Calculated properties

## ordered Hf<sub>0.5</sub>Zr<sub>0.5</sub>O<sub>2</sub> in No. 7, lanthanum atom occupying a zirconium lattice site complexed with a titanium atom occupying a hafnium lattice site, polar orthorhombic phase, Hf and Zr in alternate (001) planes, charge 0, spin 1/2, about C1 symmetry, nucleus: O with 2 Zr at 2.05 to 2.18 Å and 1 Hf at 2.11 Å, 2.62 Å from the atom with the most spin
HSE06 results
remark: a lower, rearranged state exists
principal component of A(¹⁷O) with the smallest absolute value: 0.40 MHz
intermediate-magnitude principal value of the ¹⁷O hyperfine tensor: 0.64 MHz
largest-magnitude principal value of the ¹⁷O hyperfine tensor: -21.6 MHz
core-polarization contribution to the ¹⁷O isotropic hyperfine coupling constant: 6.18 MHz

## baddeleyite-type HfO<sub>2</sub>, barium atom occupying a hafnium lattice site complexed with a tungsten atom occupying a hafnium lattice site, charge -2, spin 1, about C1 symmetry, nucleus: O with 1 W at 1.97 Å, 1 Hf at 2.01 Å and 1 Ba at 2.56 Å, 1.97 Å from the atom with the most spin
HSE06 results
principal component of A(¹⁷O) with the smallest absolute value: 1.88 MHz
intermediate-magnitude principal value of the ¹⁷O hyperfine tensor: -4.72 MHz
largest-magnitude principal value of the ¹⁷O hyperfine tensor: 5.76 MHz
core-polarization contribution to the ¹⁷O isotropic hyperfine coupling constant: 1.77 MHz

## monoclinic ZrO<sub>2</sub>, magnesium atom occupying a zirconium lattice site complexed with a niobium atom occupying a zirconium lattice site, charge -2, spin 1/2, about C1 symmetry, nucleus: O with 1 Nb at 2.01 Å and 2 Zr at 2.09 to 2.14 Å, 2.01 Å from the atom with the most spin
HSE06 results
principal component of A(¹⁷O) with the smallest absolute value: -2.97 MHz
intermediate-magnitude principal value of the ¹⁷O hyperfine tensor: 5.80 MHz
largest-magnitude principal value of the ¹⁷O hyperfine tensor: 8.40 MHz
core-polarization contribution to the ¹⁷O isotropic hyperfine coupling constant: 0.40 MHz

## MgO in Fm-3m, Li on Mg's site next to Li on Mg's site, charge 0, spin 1, about D2h symmetry, nucleus: O with 5 Mg at 2.07 to 2.10 Å and 1 Li at 2.12 Å, 3.04 Å from the atom with the most spin, mean of 4 alike
HSE06 results
remark: HSE06, which gave the structure, may spread the hole too far
principal component of A(¹⁷O) with the smallest absolute value: -0.06 MHz
intermediate-magnitude principal value of the ¹⁷O hyperfine tensor: 1.76 MHz
largest-magnitude principal value of the ¹⁷O hyperfine tensor: -10.2 MHz
core-polarization contribution to the ¹⁷O isotropic hyperfine coupling constant: 3.69 MHz

## A-La<sub>2</sub>O<sub>3</sub>, zirconium atom occupying a lanthanum lattice site complexed with a native oxygen interstitial, charge +2, spin 1/2, about C1 symmetry, nucleus: O with 1 O at 1.33 Å, 1 Zr at 2.33 Å and 3 La at 2.57 to 2.97 Å, part of the defect and with the most spin
HSE06 results
principal component of A(¹⁷O) with the smallest absolute value: 39.0 MHz
intermediate-magnitude principal value of the ¹⁷O hyperfine tensor: 41.5 MHz
largest-magnitude principal value of the ¹⁷O hyperfine tensor: -222 MHz
core-polarization contribution to the ¹⁷O isotropic hyperfine coupling constant: 73.2 MHz

## alpha-Al2O3 in R-3c, Ca on Al's site next to Ca on Al's site, charge -1, spin 1/2, about C1 symmetry, nucleus: O with 3 Al at 1.85 to 1.96 Å and 1 Ca at 2.40 Å, 2.2 Å from the atom with the most spin
HSE06 results
principal component of A(¹⁷O) with the smallest absolute value: 9.48 MHz
intermediate-magnitude principal value of the ¹⁷O hyperfine tensor: 9.94 MHz
largest-magnitude principal value of the ¹⁷O hyperfine tensor: -201 MHz
core-polarization contribution to the ¹⁷O isotropic hyperfine coupling constant: 58.9 MHz

## rutile TiO<sub>2</sub> in No. 136, missing oxygen atom, charge 0, spin 1, about C1 symmetry, nucleus: O with 3 Ti at 1.75 to 2.03 Å, 7.2 Å from the atom with the most spin
HSE06 results
principal component of A(¹⁷O) with the smallest absolute value: 0.68 MHz
intermediate-magnitude principal value of the ¹⁷O hyperfine tensor: 3.67 MHz
largest-magnitude principal value of the ¹⁷O hyperfine tensor: 4.91 MHz
core-polarization contribution to the ¹⁷O isotropic hyperfine coupling constant: -0.69 MHz